Calculated properties

formula	symmetry	case	functional	result
S<sub>2</sub>Zr	-	two-dimensional structure, in the SnS<sub>2</sub> lattice	DFT-r2SCAN	electron affinity χ 5.25 eV
PbGe5C2	P3m1	at 0.5 GPa	rev-vdW-DF2	ΔV/V<sub>0</sub> -0.696 %